* BaSr (P-3m1): WC density of states N(E) averaged over approximately EF ± 0.2 eV 1.627 states/eV per atom, average electron speed at the Fermi level 1.910 10⁵ m/s
* Cu₄BaP₂ (R3̄m, rhombohedral), (101̄1) facet, 6.9 Å film: PBEsol (remark: doubtful: the cells may differ in a second way, such as a distortion that only some of them made, so their differences needn't come from the stated change) density of states N(E) averaged over approximately EF ± 0.2 eV 0.225 states/eV per atom
* Sn₂Au₄La₃ (C2/m, monoclinic): HSE03 density of states N(E) averaged over approximately EF ± 0.2 eV 0.276 states/eV per atom
* B19 IrW, (001) facet, 4.8 Å film: PBEsol density of states N(E) averaged over approximately EF ± 0.2 eV 0.934 states/eV per atom
* InAg₂Zr (P4mm, tetragonal), (110) facet, 4.5 Å film: MS-PBEl density of states N(E) averaged over approximately EF ± 0.2 eV 0.909 states/eV per atom
* Ga₂Pt₄HfY (P6̄m2, hexagonal), (112̄0) facet, 10.7 Å film: r2SCAN density of states N(E) averaged over approximately EF ± 0.2 eV 0.562 states/eV per atom
* NiRhRu₄ (P3m1, trigonal): HSE06 density of states N(E) averaged over approximately EF ± 0.2 eV 0.708 states/eV per atom
* In₂RhMg (Cmcm, orthorhombic), (001) facet, 8.4 Å film: LDA density of states N(E) averaged over approximately EF ± 0.2 eV 0.474 states/eV per atom